Within harmonic transition-state theory on RPBE//rev-vdW-DF2, Al(C2H5)3F* → Al(C2H5)3* + F* on Al/Ru-terminated RuAl(110) is found to have a log10 of the reverse rate constant in s⁻¹ at 300 °C, per site at unit coverages of 11.3.

Within r2SCAN+rVV10, α-quartz SiO2(0001) with 9.7 F per nm², after adsorbing 2.8 HF per nm² (1.44 nm² cell) (remark: a rebuilt layer, which a real surface needn't reach; from a provisional projection) is found to have an ICOHP before modification, averaged over the intact back bonds between Si and lifted surface O bound to 1 added H of -9.05 eV and an ICOHP on the modified surface averaged over the intact backbonds to Si neighbors of a raised surface O bearing 1 added H of -9.62 eV.

Within r2SCAN+rVV10, a C atom (in C12H10Co2O6; bonded to O and 2 Co) of reacted dicobalt hexacarbonyl tert-butylacetylene (rearranged) on clean (-111) face of HfO2 in the monoclinic phase (coverage 0.76 per nm²) (remark: other products may be lower) is found to have a length of the C–O bond of 1.17 Å, a C-Co bond length (min) of 1.74 Å, a longest C–Co bond length of 2.24 Å and a perpendicular height above the outermost heavy atom of the adsorbate-free substrate of 2.1 Å.

Al(CH3)Cl(ads) → AlCl(ads) + CH3(ads) on Ni2Al3(10-11) with Al termination was studied in harmonic transition-state theory on r2SCAN+rVV10//rev-vdW-DF2 (remark: the same calculation in rev-vdW-DF2 missed its lab check on barriers; the barrier may be too low, as DFT didn't follow the whole path), where its log10 k_fwd (s⁻¹) at 200 °C equals 8.7, its log10 k_fwd (s⁻¹) at 300 °C equals 9.4, its log10 k_fwd (s⁻¹) at 400 °C equals 9.8 and its log10 of the reverse rate constant in s⁻¹ at 300 °C, per site at unit coverages equals 5.7.

The band of the Si-N stretch of NH2 bonded to Si (mixed with the bend of NH bonded to two Si; motion of the slab's own bonds; 2 modes per cell) at the reacting site after the step N-HfCl3* + NH3 → N-HfCl2(NH2)* + HCl (earlier: HfCl4 binds at N-H and loses Cl as HCl) on β-Si3N4(0001) surface terminated with 6.0 NH2 and 6.0 NH per nm² (1.5 nm² cell) was studied in r2SCAN+rVV10 (remark: the product may have lower forms), where its average length of the stretching bonds equals 1.738 Å, its longitudinal Cartesian force constant between the bonded atoms equals 18.5 eV/Å² and its proportion of the band due to the named motion equals 34 %.

Within PBEsol on r2SCAN geometries, Li on Ru's site in amorphous Ru50Zr50 (mean over sites) (remark: not checked against measurements; a learned potential made the glass) is found to have a substitutional energy with respect to bulk lithium and bulk ruthenium of 0.87 eV.

A vacancy on the oxygen sublattice adjacent to a carbon-on-aluminum substitution in alpha-alumina (R-3c) (net spin 0 μB at charge +3 and 1 μB at charge +2, in a metastable form at charge +2) was studied in DD-r2SCAN (remark: it has rearranged away from the named sites; one charge is never the lowest (negative U); an unsure charge correction), where its trap level E_t − E_v (+3/+2) equals 5.10 eV and its trap depth E_c − E_t (+3/+2) equals 5.05 eV.

A nitrogen-on-oxygen substitution adjacent to an aluminum-on-titanium substitution in anatase titanium dioxide (charge +4, C1 symmetry) was studied in RPBE at r2SCAN's lattice (remark: the structure may be metastable in r2SCAN), where its average N–O bond length over 2 bonds to the defect N equals 1.276 Å and its average Al–O bond length over 2 bonds to the defect Al equals 1.762 Å.

Within HSE06, a zirconium-on-gallium substitution adjacent to a lithium-on-gallium substitution in beta-gallium oxide (charge +1, spin 1, on the Ga site with 4 O at a mean 1.84 Å and the Ga site with 6 O at a mean 2.00 Å, about C1 symmetry) is found to have a combined contribution of all gallium atoms to the net spin magnetisation of -0.04 electrons, a combined contribution of all lithium atoms to the net spin magnetisation of 0.00 electrons, a combined contribution of all oxygen atoms to the net spin magnetisation of 2.04 electrons and a combined contribution of all zirconium atoms to the net spin magnetisation of 0.00 electrons.

A vacancy on the magnesium sublattice adjacent to a beryllium-on-magnesium substitution in magnesium oxide (Fm-3m) (in the lowest form on its migration path) was studied in PBEsol (remark: a rival form or path lies close; not checked against measurements), where its relaxation volume (charge state -2, electron reservoir at the VBM) equals 1.3 Å3 and its relaxation volume ΔV_rel of the -2 charge state, Fermi energy at the conduction band edge equals -18.2 Å3.

CH3C(CH)CH2 adsorbed on Al/Cu-terminated θ-CuAl2(101) was studied in RPBE//rev-vdW-DF2 (remark: the same calculation in rev-vdW-DF2 missed its lab check), where its formation energy relative to CH4(g) and H2(g) equals 4.70 eV.

Within transition-state theory on r2SCAN+rVV10, the reaction Si-H + HCl → Si-Cl + H2 of one molecule with one Si-H bond in silicon-rich hydrogenated amorphous silicon nitride (SiN:H) with 13% H (modelled as Si52N56H16) (at one 1.5 Å bond picked for a low transition state and for a low product, with the attacked Si bonded to 1 H, 2 N and 1 Si, and the leaving H to 1 Si) (remark: not checked against measurements; the glass is a bond-switching model; may be several orders of magnitude too high; no tunnelling or back reaction) is found to have an intrinsic rate constant at 25 °C with the molecule in place at the bond (log10 of the value in s⁻¹) of 4.2 and a base-10 logarithm of the per-bond reaction rate in s⁻¹ under equilibrium with the gas phase (p = 1 bar, T = 25 °C) of 3.0.

Within r2SCAN, carbon hopping between interstitial positions in Ta4N3 (I4/mmm) (on the way C takes a site of N and pushes that atom out, at the highest saddle for diffusion in three dimensions, C next to 4 Ta, host N displaced off the lattice sites) is found to have a Bader charge on C of -1.58 e and a carbon atomic volume V from Bader partitioning of 10.2 Å3.

A knocked-on phosphorus atom in gallium phosphide (F-43m) (bonded to 4 Ga, 144-atom cell at 0 K, kicked about 3° off [110], 33° from pointing at a bonded neighbour, on a line that passes 0.2 Å from the P atom 3.9 Å ahead, one trajectory after a recoil of 15.7 eV) was studied in PBEsol on r2SCAN geometries (remark: not checked against measurements), where its max. PE over trajectory frames (perfect lattice taken as zero) equals 11.60 eV.

Within ωB97M-V/C-PCM//B3LYP-D4, HF-induced Si–Si bond breaking in the water-solvated silicon model cluster SiH3-SiH3 (no further explicit waters, etchant at 1 mol/L, direct path with no adduct) (remark: this method missed its lab check; the change with temperature is unreliable) is found to have a decadic logarithm of the Eyring–Polanyi rate per bond in s⁻¹ at 80 °C with etchant at 1 mol dm⁻³ of -16.0.

Within r2SCAN ΔSCF on r2SCAN+rVV10 geometries, an F atom (bonded to C, and to Ti of the surface) of intact adsorbed CF3 on clean TiN(100) (coverage 0.86 per nm²) (remark: not checked against measurements) is found to have a F 1s binding energy shift relative to F bonded to H in gas-phase HF (work function of the adsorbate-free surface added) of -5.24 eV, a F 1s BE shift, initial-state part (adsorbate-free surface WF added, reference: F bonded to H in gas-phase HF) of -0.67 eV and a F 1s BE shift due to final-state effects, referenced to F bound to H in HF vapor (WF of the adsorbate-free surface added to the BE) of -4.57 eV.

a complex of added chlorine and a trivalent carbon center (back-bonded to three Si) near the interface in Al2O3-covered 4H-SiC(0001) (1.1 Å into the 4H-SiC from interface 2, the C face, (000-1), of 4H-SiC against Al2O3) was studied in r2SCAN (remark: one site in one model; the site was built around H, so may be tight; a lower structure may be missing; the passivant doesn't stay bonded at the defect; the defect moves or rebonds away from this site; its depth differs with its charge; not checked against measurements), where its Cl binding energy at fixed charge state q = -1 (free-atom reference, positive = bound) equals 1.25 eV, its binding energy relative to an isolated Cl atom (positive if bound) with the Fermi level at the 4H-SiC valence band maximum equals 0.31 eV, its energy gain on capture of a neutral Cl atom from vacuum (Fermi level at the centre of the 4H-SiC gap, positive if exothermic) equals 1.31 eV and its Cl binding energy relative to the gas-phase atom (positive when bound, electron chemical potential at the 4H-SiC CBM) equals 2.61 eV.

A surface Co atom (bonded to 9 Co, and to Cl of the adsorbate; level with the adsorbate-free surface's top heavy atom; one of 6 alike) beside reacted SOCl2 (split into S (on Co), O (on Co) and 2 × Cl (on Co)) on pristine cobalt (0001) substrate (coverage 1.19 per nm²) was studied in RPBE ΔSCF on r2SCAN+rVV10 geometries (remark: its calibration, in a metal, may not carry over; other products may be lower; about the mean of a spin-split line), where its Co 2p3/2 BE (vs. E_F, one-point calibration to experiment) equals 778.11 eV.

Within r2SCAN+rVV10//rev-vdW-DF2, MoCl5 adsorbed on Si-terminated Mo3Si(110) precovered with 7.4 Cl per nm² (1.35 nm² cell) (remark: the same calculation in rev-vdW-DF2 missed its lab check on clean surfaces; the layer rearranges into a higher form than its reference, and a lower one may exist; it may split as it lands; it binds differently on the clean surface) is found to have a coverage-induced change in adsorption energy from the clean surface (positive if weaker) of 2.67 eV.

The etch step Cl2(g) → Cl (on the site's neighbour Ge) + Cl (on the site's own Si), with the surface's Si-Ge parted (the first reaction of Cl2 near the Si-Si back bond of (*Ge)(*GeH)(*Si)SiH) on dimerized Si0.5Ge0.5(100)-(2×1) with all dimer atoms singly capped by hydrogen (at a site with one Si that starts bonded to H at 1.49, Si at 2.36, Ge at 2.40 and Ge at 2.45 Å, 1.22 nm² cell) was studied in HSE06-D3(BJ)//r2SCAN+rVV10 with a ωB97M-V cluster correction (remark: not checked against measurements; one random arrangement of the alloy), where its E_ads = E(surface + reactant) − E(surface) − E(reactant) equals -0.19 eV and its relative energy of the product (separated reactants = 0) equals -3.32 eV.

An O atom (bonded to 1 In and 2 Zn; 2.73 Å from the defect) at an O vacancy holding one H (charge -1; as H on metal; the missing O was bonded to 2 In, 1 Ga and 1 Zn; nearest metals Ga at 2.1 Å, In at 2.2 Å, Zn at 2.2 Å, In at 2.4 Å and Zn at 3.2 Å) in amorphous In-Ga-Zn oxide (In:Ga:Zn = 1:3:2) was studied in r2SCAN (remark: such values missed their lab check; a learned potential made the glass; it may ionize in a larger cell; metals trap two of the electrons, and in HSE06 such forms are almost never as stable as charge +1), where its ¹⁷O C_Q equals 5.98 MHz and its quadrupole asymmetry parameter η equals 0.42.

An oxygen-on-arsenic substitution adjacent to a boron-on-gallium substitution in zinc-blende gallium arsenide (charge 0, spin 1/2, about C3v symmetry, nucleus: As with 4 Ga at 2.45 to 2.46 Å, 5.85 Å from the atom with the most spin, mean of 3 alike) was studied in HSE06 (remark: this charge is never the stable one; the isotropic part lacks core polarization; in a test radical the isotropic part was over 25% off the all-electron value), where its isotropic hyperfine coupling to arsenic-75 equals 71.5 MHz and its axial component T of the As-75 hyperfine tensor (A∥ = a_iso + 2T) equals 6.59 MHz.

Within HSE06, Al2O3/Al0.25Ga0.75N(0001) interface with a nearby aluminum vacancy (0.8 Å into the Al0.25Ga0.75N from interface 1, the Ga face, (0001), of Al0.25Ga0.75N against Al2O3, at a site bonded to 3 N + 1 O) (remark: one site in one model; the defect moves or rebonds away from this site) is found to have a total spin moment in charge state +3 of 0.00 μB and a shortest N-N distance across the vacancy in charge state +3 of 1.11 Å.

The etch step (*Ge)(*Si)SiF2 + F(g) → (*Ge)SiF3 + *Si• (F• breaking the Si-Si back bond; once the site has reacted with 1 F2; Ge in place of one of the site's Si neighbours) on Si(100)-(2×1), with one F on each dimer atom (1.18 nm² cell) was studied in HSE06-D3(BJ)//r2SCAN+rVV10 (remark: not checked against measurements; the path was followed in a higher electronic state), where its energy of reaction, separated reactants to product equals -3.85 eV.